Simulation summary

At the PBE+rVV10L level, Pb₈AuLiRh₂ (P422) (remark: doubtful: it includes the strain energy of another functional's geometry) shows an energy of mixing from RhAuPb4 and RhLiPb4 in the I422 structure of 2.635 meV/atom.